Computed values

Crystal; Symmetry; System; Theory; e²Qq/h of ¹¹⁵In [MHz]; N↑ − N↓ in the atom's Voronoi cell [electrons]
InGaZnO4; P2/m; Zn on Ga's site next to interstitial H, Ga and Zn ordered in rows, charge +1, spin 1/2, about C1 symmetry, nucleus: In with 6 O at 2.15 to 2.24 Å, 4.66 Å from the atom with the most spin; PBEsol on HSE06 geometries; 181; 0.000